First-principles data

crystal	space group	method	result
monoclinic Ni2Pt2Rh5	C2/m	r2SCAN	spontaneous magnetization 0.57 T; spin polarization at the Fermi level -7 %
Ga2TeSeS	Cc	r²SCAN+rVV10 shifted to the HSE06 gap	refractive index at 589 nm for light polarized at 3° to a 2.88; index of refraction for b-polarized light (589 nm) 2.94; 589 nm index of refraction with vibration direction nearly normal to (001) 2.95
rhombohedral AgPt2Zn	R-3m	r2SCAN	electron occupation of the 5d subshell per platinum atom 9.2; Pt 5d-band center vs. EF (occupied states) -3.29 eV; electron occupation of the 4d subshell per silver atom 9.9; Ag 4d-band center vs. EF (occupied states) -4.77 eV; electron occupation of the 3d subshell per zinc atom 10; Zn 3d-band center vs. EF (occupied states) -7.66 eV
tetragonal CuPd6Sc	P4/mmm	r2SCAN	computed energy band gap 0.00 eV
hexagonal Cl8Cs3U	P63mc	r²SCAN+U	energy above the hull (EAH) 21 meV/atom; density 3.69 g/cc
tetragonal Ni2ScSn3	I4/mmm	r2SCAN	shortest Ni–Sn bond length 2.42 angstrom; shortest Sc–Ni bond length 3.05 angstrom
monoclinic LiO8W2Yb	P2/c	r2SCAN	bulk modulus B 101 GPa
Cs2NaTlI4	P2/m	r²SCAN+rVV10	average QTAIM atomic volume of Cs 41.4 Å^3; average QTAIM atomic volume of Na 11.4 Å^3; average QTAIM atomic volume of Tl 34.1 Å^3; average QTAIM atomic volume of I 58.9 Å^3
rhombohedral ordered ScSb0.5P0.5	R-3m	r2SCAN	wavelength of the dip in reflectivity 660 nm; reflectance at the dip 37 %
hexagonal Mn6Sn6Tm	P6/mmm	r2SCAN	mean atoms-in-molecules (AIM) charge on Tm 1.51 e; mean atoms-in-molecules (AIM) charge on Mn 0.26 e; mean atoms-in-molecules (AIM) charge on Sn -0.51 e
orthorhombic BeCs2Se4Sn	Fddd	r²SCAN+rVV10	formation enthalpy -1.04 eV atom⁻¹
K2CaThO4	P2/m	r2SCAN	[101]-direction electron mass 0.55 m₀; electron effective mass along b 0.71 m₀; electron effective mass me* at 4° to [10−1] 1.2 m₀
monoclinic S4SiTlY	P21/m	HSE06	computed minimum direct band gap 3.42 eV; computed fundamental gap including spin–orbit effects 3.25 eV; computed minimum vertical band gap in the presence of SOC 3.26 eV
C9H9Br2CuN2	C2/m	r²SCAN+rVV10	shortest H–C bond length 1.08 angstrom; shortest N–C bond length 1.31 angstrom; shortest Cu–Br bond length 2.44 angstrom
orthorhombic Ca2Ga4Pt5	Fmmm	r2SCAN	electron occupation of the 5d subshell per platinum atom 9.1; Pt 5d-band center vs. EF (occupied states) -3.74 eV; electron occupation of the 4s subshell per gallium atom 1.3; Ga 4s-band center vs. EF (occupied states) -7.12 eV; electron occupation of the 4p subshell per gallium atom 2.3; Ga 4p-band center vs. EF (occupied states) -3.80 eV
tetragonal CaGa4La3	P4/mmm	r2SCAN	formation enthalpy -0.58 eV atom⁻¹